Calculated properties

We ran r2SCAN meta-GGA on Co4ZnGa3 [No. 123] and found that its calculated band gap is 0.00 eV.

We ran HSE06 hybrid DFT on Cs3PtP2 [No. 15] and found that its calculated band gap is 0.00 eV.

We ran HSE06 hybrid DFT on Co2Pt [No. 8] and found that its calculated band gap is 0.00 eV.

When AcMgReO6 [No. 149] is calculated with HSE06 hybrid DFT, the calculated band gap is 3.37 eV.

When Ce(H2PO2)3·H2O [No. 2] is calculated with HSE06 hybrid DFT, the calculated band gap is 4.57 eV.

When Ca2SnS4 [No. 40] is calculated with HSE06 hybrid DFT, the calculated band gap is 3.57 eV. Experimentally, Ca2SnS4 (orthorhombic) has a band gap of 2.32 eV.

When Hg2SnGeAs4 [No. 82] is calculated with HSE06 hybrid DFT, the calculated band gap is 0.00 eV.

When Tl2OsCl6 [No. 12] is calculated with HSE06 hybrid DFT, the calculated band gap is 1.37 eV.

When PbZrF6 [No. 67] is calculated with HSE06 hybrid DFT, the calculated band gap is 6.57 eV.

We ran HSE06 hybrid DFT on Na2Cu2TiTe4 [No. 12] and found that its calculated band gap is 0.00 eV.

When Ba5Sr5Bi6 [No. 38] is calculated with HSE06 hybrid DFT, the calculated band gap is 0.00 eV.

We ran HSE06 hybrid DFT on CrFeP2 [No. 31] and found that its calculated band gap is 0.00 eV.

We ran HSE06 hybrid DFT on ErScS3 [No. 62] (remark: 4f levels left out) and found that its calculated band gap is 2.70 eV.

We ran HSE06 hybrid DFT on ScNiIrSn [No. 216] and found that its calculated band gap is 0.23 eV.

We ran HSE06 hybrid DFT on TiWN2 [P4/mmm] and found that its calculated band gap is 0.00 eV.

We ran r2SCAN meta-GGA on Hf2NiSb [No. 11] and found that its calculated band gap is 0.00 eV.